Simulation summary

Formula	Case	Method	Remark	O K-edge absorption cross section at the 1st of 3 peaks [Mb]	Peak absorption cross section at the oxygen K edge (2nd peak out of 3) [Mb]	Peak absorption cross section σ_peak at the oxygen K edge (3rd peak out of 3) [Mb]
InGaZnO4 in a low-density amorphous state at 4.75 g/cm³	O atom (neighbours Ga at 1.82 Å (which has 4 O), Zn at 1.88 Å (3 O), In at 2.54 Å (4 O); 3.37 Å from the defect) at an O vacancy (charge 0; the missing O was bonded to 2 In and 1 Ga; nearest metals In at 1.5 Å, Ga at 1.9 Å, Zn at 3.0 Å, In at 3.1 Å and Ga at 3.4 Å), 1 eV broadening, energies calibrated against the measured ZnO peak	r2SCAN with half a core hole	not checked against measurements; a learned potential made the glass; includes a lasting rearrangement of the glass	1.56	0.54	0.66